Computed values

TaW₂S₆, nanosheet | PET-MAD-S 1.6 (machine-learned potential) (remark: doubtful: the cell and its end members may not have kept one structure) | energy of mixing from WS2 and TaS2 as such sheets -15.05 meV/atom